Calculated properties

DFT-PBEsol run on MnV3 (Cmmm) finished: density of states within about 0.2 eV of the Fermi level = 0.935 states/eV per atom, mean Fermi velocity = 3.822 10⁵ m/s, shear modulus (Hill average) = 76.89 GPa, Young's modulus (Hill average) = 206.9 GPa, Poisson's ratio (Hill average) = 0.345, longitudinal speed of sound in a polycrystal = 6.778 km/s
DFT-PBEsol run on HfIr2Zn (P4/mmm) finished: formation energy = -0.69 eV/atom
DFT-PBEsol run on La4Ga4O4Se3S5 (Pm) finished: shear modulus (Hill average) = 38.14 GPa, Young's modulus (Hill average) = 98.86 GPa, highest zone-centre vibration of the computed cell = 668.1 cm⁻¹, energy of mixing from LaGaOS2 and LaGaOSe2 in the Pbcm structure = 8.779 meV/atom, Poisson's ratio (Hill average) = 0.296, longitudinal speed of sound in a polycrystal = 4.778 km/s
MACE-MPA-0 (machine-learned potential) run on TaRuRhNi (Pmmm) finished: bulk modulus = 274 GPa
optB86b-vdW run on AlSc3Si2 (Immm) finished: density of states within about 0.4 eV of the Fermi level = 0.571 states/eV per atom
DFT-HSE06 run on ordered Ge0.625Si0.375 (Cm), (010) in-plane biaxial strain of +1% finished: longest distance from Si to its first shell of neighbours = 2.434 Å, strain normal to the (010) plane = -0.402 %
r2SCANh run on BrCl5CsGeTl (Imm2) finished: calculated band gap = 2.85 eV
DD-RSH-CAM+SOC run on BeTe4Zn3 (P-4m2), (100) in-plane biaxial strain of +1.2% finished: calculated band gap = 2.56 eV
DFT-PBEsol run on Ag2In (Immm) (remark: doubtful) finished: mean Fermi velocity = 11.94 10⁵ m/s
MS0 run on FrScSe2 (R-3m) finished: electron effective mass = 0.55 m_e
PET-OMAD-S+D3(BJ) (machine-learned potential) run on As3HgMgPSi2 (P1) finished: bulk modulus = 72 GPa
WC run on NbRuTi3 (R3m) (remark: doubtful: it includes the strain energy of another functional's geometry) finished: energy of mixing from Ti4Ru and Nb4Ru in the R-3m structure = -3.093 meV/atom